orthorhombic BaO<sub>6</sub>PbZr<sub>2</sub> in No. 25, +0.8% uniaxial strain along [001] by LAK → theoretical minimum direct band gap 4.307 eV
monoclinic ordered In<sub>0.5</sub>Al<sub>0.5</sub>N in No. 8, +1.2% uniaxial strain along [010] by HSE06@PBE → theoretical minimum direct band gap 2.255 eV [lab value: In0.5Al0.5N (alloy, wurtzite, P63mc): optical gap 2.56 eV (film, sputtered on sapphire, degenerate n-type 10^20-10^21 cm-3, Burstein-Moss shifted)]
monoclinic CuKO<sub>4</sub>Sc<sub>2</sub> in No. 12, at 8 GPa by PBEsol → theoretical minimum direct band gap 2.839 eV
GeSnO2, sheet by HSE06@PBE → theoretical minimum direct band gap 3.848 eV
cubic ordered Ge<sub>0.5</sub>Si<sub>0.5</sub>O<sub>2</sub> in No. 216 by RPBE → theoretical minimum direct band gap 3.571 eV
SSeW, free-standing 2D crystal by PBE → theoretical minimum direct band gap 1.701 eV
B1 ClNa by PBE0 → theoretical minimum direct band gap 7.085 eV [lab value: band gap 8.97 eV]
α-AlLiO<sub>2</sub> in No. 166 by GW (G0W0@PBE) → theoretical minimum direct band gap 8.948 eV
trigonal HfS<sub>2</sub>Se<sub>2</sub>Sn in No. 156 by HSE06 → theoretical minimum direct band gap 2.153 eV
MoSe<sub>2</sub>, free-standing 2D crystal by revPBE → theoretical minimum direct band gap 1.584 eV
zinc-blende SZn, -1% uniaxial strain along [111] by LDA → theoretical minimum direct band gap 2.094 eV [lab value: unstrained SZn (β, F-43m): band gap 3.54 eV (300 K)]
calcite-type CO<sub>3</sub>Zn, +1% biaxial strain in the (0001) plane by GLLB-SC → theoretical minimum direct band gap 7.113 eV
CdSnO2 in P4mm by HSE06@PBE (remark: doubtful: the step to a band edge, which was taken from another method's bands, may not hold here) → theoretical minimum direct band gap 1.403 eV
zinc-blende CdTe, -1% uniaxial strain along [111] by r2SCAN+D3(BJ) → theoretical minimum direct band gap 1.205 eV [lab value: CdTe (F-43m): band gap 1.4 eV (p-type electrode)]
ilmenite-type MnO<sub>3</sub>Sn, -2.25% biaxial strain in the (0001) plane, other dimensions held by r²SCAN (remark: doubtful) → theoretical minimum direct band gap 1.056 eV
rhombohedral MgSSeZn in No. 160, on the lattice of CdZnSSe by HSE06@PBE → theoretical minimum direct band gap 2.785 eV
orthorhombic AlGaN<sub>4</sub>Sc<sub>2</sub> in No. 44 by r²SCAN → theoretical minimum direct band gap 1.168 eV
cubic HfO<sub>6</sub>Pb<sub>2</sub>Ti in No. 225 by PBEsol → theoretical minimum direct band gap 2.468 eV
lanarkite-type MoO<sub>5</sub>Pb<sub>2</sub>, +3% uniaxial strain along [100] by PBEsol+U → theoretical minimum direct band gap 2.974 eV
α-Ga2O3 in R-3c, +1.2% biaxial strain in the (0001) plane by optB88-vdW → theoretical minimum direct band gap 2.915 eV [lab value: unstrained Ga2O3 (α (corundum), R-3c): smallest direct gap 5.3 eV]
Zr3Si3N8 in R3 by PBEsol → theoretical minimum direct band gap 2.416 eV
hexagonal ordered In<sub>0.5</sub>Ga<sub>0.5</sub>Te in No. 187 by HSE06@PBE → theoretical minimum direct band gap 0.750 eV
monoclinic GeN<sub>4</sub>Sn<sub>2</sub> in No. 6 by r²SCAN → theoretical minimum direct band gap 0.699 eV
MgO<sub>4</sub>Sn<sub>3</sub>, free-standing 2D crystal by HSE06@PBE → theoretical minimum direct band gap 3.552 eV